{"formula": "Ca₂Pt₂Tl", "sg": "Immm, no. 71", "case": "element: H", "xc": "DFT (r2SCAN)", "avg. E_bind of H inserted into the host [eV]": 0.43}
{"formula": "Sr₂Ag₂In", "sg": "P4/mbm, no. 127", "case": "element: H", "xc": "DFT (r2SCAN)", "avg. E_bind of H inserted into the host [eV]": 0.24}